* α-Al2O3 (R-3c), interstitial Pd: r2SCAN (remark: the spin is unsure; a lower state may be missing) no. of unpaired e⁻ (charge +2) 2, no. of unpaired e⁻ (charge +1) 1, no. of unpaired e⁻ (charge 0) 0.0, no. of unpaired e⁻ (charge -2) 0.0, Pd local moment for q = +2 (PAW sphere) 1.19 μB, Pd local moment for q = +1 (PAW sphere) 0.68 μB